First-principles data

r²SCAN+rVV10 predicts that Ba2AsBr in R-3m, #166 has a density ρ of 4.69 g/cm³, a formation energy ΔE$_{cp}$ relative to the most competing phases of -45 meV per atom and a cohesive energy of the solid of 4.14 eV/atom. PBEsol gives monoclinic MoO$_2$ in P2$_1$/c (wavelength: 633, thickness: 10) a chroma in the L*a*b* color space of 19, a fraction of incident solar radiation absorbed by a flat surface of 56 %, a visible light transmission (VLT) at 10 nm film thickness of 68 %, a hyperbolic bandwidth of 0.00 eV, a difference in reflectivity between polarization directions at a wavelength of 633 nm of 23 points and a color coordinate difference a* − b* of 7. r²SCAN gives LaPt$_3$Si in P4mm a magnetization M of 0.0 μ_B/atom. r²SCAN predicts that SmTh in R-3m (remark: 4f moments left out) has a magnetization M of 0.0 μ_B/atom. r²SCAN predicts that CsBrF in P4/mmm has an average volume per atom of 31 Å³ per atom. HSE06 predicts that LaBiAl$_2$O$_6$ in R3 has a magnetization M of 0.0 μ_B/atom. r²SCAN gives cotunnite-type ZrO$_2$ in Pnma a static dielectric constant ε$_0$ of 28. Experimentally, ZrO2 (phase not stated) has a static permittivity of 25 (approximate value). r²SCAN+rVV10 predicts that SrAl$_2$P$_2$ in P6$_3$/mmc has a magnetization M of 0.0 μ_B/atom.